Computed values

Q: What does HSE give for Ga4GeSb2Se in #121?
A: The calculated minimum direct band gap is 0.65 eV and the bandgap calculated with spin–orbit coupling (SOC) is 0.46 eV.

Q: What does r²SCAN give for the (10-12) surface plane of Pt2ZrAl in #194?
A: The surface energy γ is 1.96 J m-2.

Q: What does r2SCAN, with a whole hole give for BiCu2O4 in #88 (element: O, hole: whole)?
A: The first-inflection energy of the oxygen K absorption edge with a full 1s core hole is 528.3 eV, the position of the first O K-edge XANES peak (full core hole) is 528.8 eV, the full-core-hole (FCH) O 1s photoabsorption cross section at the lowest-energy peak is 0.545 Mb and the O K-edge XAS energy at maximum intensity, E_max (FCH) is 533.1 eV.

Task: estimate the r²SCAN result for Fe2NiB in #82.
Answer: magnetic moment 1.38 μB/atom

Q: What does r²SCAN give for the (011) surface of Y2Ta3Ge4 in P21/c?
A: The surface energy γ is 1.81 J m-2.

Task: estimate the r2SCAN+rVV10 result for PdTe2 in P-3m1 (metal: Li).
Answer: lower limit of the electrochemical stability window vs. Li 1.62 V and Li capacity of the first reduction step 198 mAh/g

Q: What does r²SCAN give for InTaO3 in #12?
A: The magnetic moment is 0.00 μB/atom.

Task: estimate the HSE06+D3 result for La2O2Te in #139.
Answer: formation energy from the elements -3.26 eV atom⁻¹

Q: What does r²SCAN give for the (100) surface plane of Lu2MgS4 thiospinel?
A: The surface energy γ is 0.68 J m-2.

Q: What does r²SCAN give for CaAg2Zn3 in #191?
A: The atomic volume is 18.4 Å3/atom.

Q: What does r²SCAN give for the (100) surface plane of SrPrCuSe3 in #62?
A: The surface energy γ is 0.59 J m-2.

Task: estimate the r²SCAN result for Cs2Sn2O3 in #199.
Answer: density 4.99 g/cm^3, energy above the lowest-energy combination of other phases 10 meV per atom and crystal binding energy relative to isolated atoms 3.91 eV atom⁻¹
In the lab, Cs2Sn2O3 (orthorhombic, Pnma) shows a density of 4.84 g/cm³.

Q: What does r2SCANh give for CaTi4N6 in #63?
A: The calculated energy gap is 1.12 eV.

Task: estimate the r²SCAN result for Zr5TcZn4 in #123.
Answer: calculated energy gap 0.00 eV

Task: estimate the r²SCAN result for Ba3Tc2O8 in #166.
Answer: largest atom-resolved magnetic moment 0.87 μ_B, magnetisation μ_0M 0.00 T and ferromagnetic stabilization energy relative to the lowest competing magnetic order -6 meV per magnetic atom

Task: estimate the r2SCAN+rVV10 result for the (001) surface plane of Sr3Ge2O7 in #139.
Answer: surface energy γ 0.83 J m-2

Q: What does r²SCAN give for Ni15O16 in #12 (remark: 100% if the elements aren't told apart)?
A: The relative area of the most exposed facet family in the Wulff construction is 66 %.

Q: What does the study of adsorption in the RPA (on RPBE's orbitals and r2SCAN's structures) give for the (01-12) surface plane of MgCN2 in #166 (sites: 1)?
A: The hydrogen adsorption energy in the random phase approximation is 1.83 eV.

Q: What does r²SCAN give for Lu3PbC2 in #194?
A: The atomic volume is 19.1 Å3/atom.

Task: estimate the revTPSS result for Nb5Ga3 in #140.
Answer: density 8.45 g/cm^3 and Fermi-level density of states 0.58 per eV per atom

Task: estimate the r²SCAN result for the neutral point defect V_O in Sr6CaHf(BO3)6 in #148.
Answer: M_tot(with vacancy) − M_tot(pristine) 0.00 μ_B

Task: estimate the r²SCAN result for the (11-20) surface plane of Ag2Br3 in #167.
Answer: E_ads of CO (r2SCAN) -0.26 eV

Task: estimate the r²SCAN result for the (100) surface of Pd5PtSi in P4/mmm.
Answer: surface energy γ 1.63 J m-2

Q: What does r²SCAN give for the (102) surface plane of β-Ba2TiO4?
A: The surface energy γ is 0.71 J m-2.

Task: estimate the r²SCAN result for Ca4Ir3O10 in #14.
Answer: shear modulus G 31 GPa and elastic modulus 85 GPa

Task: estimate the r2SCAN+rVV10 result for CdGa2Cl8 in #7.
Answer: density 3.07 g/cm^3, energy above the lowest-energy combination of other phases -22 meV per atom and crystal binding energy relative to isolated atoms 3.03 eV atom⁻¹

Task: estimate the HSEsol result for PbHg3Cd8S12 in P1.
Answer: atomic volume 25.4 Å3/atom

Q: What does r2SCAN+rVV10 give for Ag2SiSe3 in #36?
A: The incompressibility is 47 GPa.

Q: What does HSE give for Ca3TaO6 in #148?
A: The atomic volume is 14.4 Å3/atom.

Task: estimate the r²SCAN result for Mn5Fe in C2/m.
Answer: incompressibility 88 GPa

Task: estimate the r²SCAN result for Mg8InSb7F40 in #1.
Answer: incompressibility 50 GPa

Q: What does r²SCAN give for the (100) surface plane of MgAgSb in #120 (remark: may be polar)?
A: The surface energy γ is 0.63 J m-2.